{"compound": "Bi2InSbTeSe5", "space_group": "Cm", "method": "PBE+D3(BJ)", "electron effective mass [m_e]": 0.25}
{"compound": "gamma-indium(II) selenide", "experiment": "electron mass 0.141 m_e (γ, in the basal plane, cyclotron resonance)", "method": "r²SCAN+D4", "electron effective mass [m_e]": 0.10}
{"compound": "CdCN2 (cadmium carbodiimide)", "space_group": "C2/m", "method": "DFT-LDA", "remark": "doubtful", "electron effective mass [m_e]": 0.69}
{"compound": "SnGeSeTe", "space_group": "Pm", "system": "freestanding sheet, 1-layer-thick film", "method": "rev-vdW-DF2", "electron effective mass [m_e]": 1.38}
{"compound": "CsRbZn2Br6", "space_group": "P-6m2", "method": "GGA-PBEsol", "electron effective mass [m_e]": 0.72}
{"compound": "NaLaHf2O6", "space_group": "I-42m", "method": "GGA-PBEsol", "remark": "doubtful", "electron effective mass [m_e]": 1.24}
{"compound": "BaSrTiSnO6", "space_group": "F-43m", "method": "r²SCAN", "remark": "doubtful", "electron effective mass [m_e]": 3.21}
{"compound": "SnGe2O6", "space_group": "C2", "method": "DFT-LDA", "electron effective mass [m_e]": 0.38}
{"compound": "Sn2Si3Ge", "space_group": "Cm", "method": "r²SCAN", "electron effective mass [m_e]": 0.22}
{"compound": "K2PdBr4", "space_group": "P4/mmm", "method": "GGA-PBEsol", "electron effective mass [m_e]": 0.74}
{"compound": "Al3InGa2P2Sb4", "space_group": "C2", "method": "GGA-PBEsol", "remark": "doubtful: the gap is so narrow that the bands may be inverted", "electron effective mass [m_e]": 0.06}
{"compound": "PbSrHf2O6", "space_group": "P4/mmm", "method": "SCAN", "remark": "doubtful", "electron effective mass [m_e]": 0.82}
{"compound": "CdZnW2O8", "space_group": "P2", "method": "GGA-PBEsol", "remark": "doubtful", "electron effective mass [m_e]": 1.90}
{"compound": "Ge2SSe", "space_group": "Pmc21", "system": "freestanding sheet, thickness of 2 layers", "method": "GGA-PBEsol", "electron effective mass [m_e]": 0.32}
{"compound": "Ga3Al3As2P4", "space_group": "Cm", "method": "GGA-PBEsol", "remark": "doubtful", "electron effective mass [m_e]": 0.35}
{"compound": "Al2In2P2AsSb", "space_group": "Pmm2", "method": "r²SCAN+D3(BJ)-ATM", "remark": "doubtful", "electron effective mass [m_e]": 0.17}
{"compound": "rhombohedral bismuth triselenide", "space_group": "R-3m", "system": "freestanding sheet, thickness of 2 layers", "method": "PBE+D3(BJ)", "electron effective mass [m_e]": 0.10}
{"compound": "1T-stannic selenide", "space_group": "P-3m1", "system": "freestanding sheet, thickness of 3 layers", "method": "DFT-LDA", "electron effective mass [m_e]": 0.43}
{"compound": "ScInGaAlO6", "space_group": "R3", "method": "WC", "electron effective mass [m_e]": 0.34}
{"compound": "BiSbSeTe2", "space_group": "C2/m", "method": "BLYP+D3(BJ)", "remark": "doubtful: the gap is so narrow that the bands may be inverted", "electron effective mass [m_e]": 0.08}
{"compound": "Hf2Sn2S3Se5", "space_group": "Cm", "system": "freestanding sheet, thickness of 2 layers", "method": "rev-vdW-DF2", "electron effective mass [m_e]": 0.61}
{"compound": "Ga5AlSb6", "space_group": "C222", "method": "r²SCAN", "electron effective mass [m_e]": 0.04}
{"compound": "Ga2TeSe", "space_group": "R3m", "system": "sheet, 2 layers", "method": "PBE+D3(BJ)", "electron effective mass [m_e]": 0.14}
{"compound": "Sn2GeSi3N8", "space_group": "Pm", "method": "GGA-PBE", "electron effective mass [m_e]": 0.32}
{"compound": "Bi2Sb2S3Te3", "space_group": "Cm", "method": "PBE+D3(BJ)", "remark": "doubtful", "electron effective mass [m_e]": 0.23}
{"compound": "Cs2SBr3I3", "space_group": "R3m", "method": "DFT-LDA", "remark": "doubtful", "electron effective mass [m_e]": 0.23}
{"compound": "MgZnH3F", "space_group": "Cm", "method": "GGA-PBE", "electron effective mass [m_e]": 0.48}
{"compound": "HfSSe", "space_group": "P21/m", "method": "rev-vdW-DF2", "electron effective mass [m_e]": 0.74}
{"compound": "Cs4SnGeICl11", "space_group": "Cm", "method": "DFT-LDA", "electron effective mass [m_e]": 0.52}
{"compound": "Al4In2WO12", "space_group": "P1", "method": "TPSS", "remark": "doubtful", "electron effective mass [m_e]": 2.90}
{"compound": "4H-gallium monoselenide", "system": "freestanding sheet, 1-layer-thick film", "method": "DFT-LDA", "electron effective mass [m_e]": 0.14}
{"compound": "Zn4TeSe3", "space_group": "P-43m", "method": "GGA-PBEsol", "electron effective mass [m_e]": 0.09}